DFT-r2SCAN predicts that AgCu₅Ti₄ (No. 65) (remark: doubtful: the cell and its end members may not have kept one structure) has a Ti₂Cu₃–Ti₂Ag₃ mixing energy (I4/mmm endmembers as reference) of 39.73 meV per atom.